compound, system, functional, result
protolytic elimination of HF from Mo(OH)F5 + H2O to form Mo(OH)2F4 in the gas phase, -, ωB97X-D3(BJ), Mo-F distance (reacting bond in the first reactant) 1.84 Å; Mo-F Mayer bond order (reacting bond in the first reactant) 0.92; Hirshfeld charge on the Mo in the first reactant 1.12 e; H-O distance (reacting bond in the second reactant) 0.96 Å; H-O Mayer bond order (reacting bond in the second reactant) 1.00
product-side complex on the gas-phase ligand-exchange pathway from MoF5 + AlH(CH3)2 to MoHF4 + Al(CH3)2F, doublet, ωB97X-V, Mo-F distance (bond that the reaction breaks) 2.17 Å; Mo-F Mayer bond order (bond that the reaction breaks) 0.32; Al-H distance (bond that the reaction breaks) 4.39 Å; Al-H Mayer bond order (bond that the reaction breaks) 0.00; Mo-H distance (bond that the reaction forms) 1.66 Å; Mo-H Mayer bond order (bond that the reaction forms) 0.96